Within transition-state theory on r2SCAN+rVV10, the reaction [C6H6N]* + Hf(NO3)4 → NO3* + [C6H6N]Hf(NO3)3 at a full inhibitor layer of aniline (bound by aniline + OH* → C6H6N* + H2O; 4.2 per nm²), less one molecule per cell, on amorphous HfO₂ with 6.7×10¹⁴ OH/cm² (surface cell area 1.19 nm², p = 10 Pa) (remark: not checked against measurements; from a constrained structure, not a true saddle; in the adsorbed product the ligand only bridges to the surface; one patch of a glass that a learned potential made; with estimated vibrations) is found to have a base-10 logarithm of the per-site net rate in s⁻¹ at 150 °C, assuming no competing reactions of -5.4, a base-10 logarithm of the per-site net rate in s⁻¹ at 250 °C, assuming no competing reactions of -5.1 and a base-10 logarithm of the per-site net rate in s⁻¹ at 350 °C, assuming no competing reactions of -4.9.